Calculated properties

* Yb2Ge2O7 pyrochlore: r2SCAN size of the spin moment per ytterbium atom with spin-orbit interaction included 0.84 μ_B, total spin magnetic moment with spin-orbit coupling 1.84 μB per formula unit
* Tc2AgNaO8 [P-3m1]: r2SCAN VB1–VB2 splitting 0.00 eV
* RuLu6O12 [R-3]: r2SCAN Lu 5d partial density of states at the Fermi level per eV per Lu atom 0.037, Lu 4f partial density of states at the Fermi level per eV per Lu atom 0.15, Ru 4d partial density of states at the Fermi level per eV per Ru atom 1.91, O 2p partial density of states at the Fermi level per eV per O atom 0.50
* LaNbIr2Al [I-4m2]: r2SCAN formation enthalpy -0.81 eV atom⁻¹
* Rb6I2BrCl2 [C2/m]: r2SCAN+rVV10 bare plasma frequency ω_pl 0.21 eV, root mean square (RMS) electron velocity on the Fermi surface 1.45 ×10⁵ m/s, minimum unscreened plasma frequency 0.21 eV, plasma frequency along the direction where it is highest 0.22 eV, spin polarization of the current -73 %
* InZnON [Pmc21]: r2SCAN + spin-orbit coupling spin splitting of the valence band 8 meV, conduction-electron spin splitting 0.00 meV, conduction-band spin-splitting constant α 0.09 eV Å
* CeK2I4Br2 [C2/m]: r2SCAN+rVV10 magnitude of e²qQ/h at the Br site 36.8 MHz, Br NQR frequency ν_NQR (highest line) 18.6 MHz
* Sr4Pd [Pm-3m]: r2SCAN shear modulus of elasticity 12.0 GPa, modulus of elasticity 30.0 GPa, Poisson's coefficient ν 0.25, mass density 3.33 g/cm³, bulk modulus B 20.2 GPa, universal anisotropic index 0.03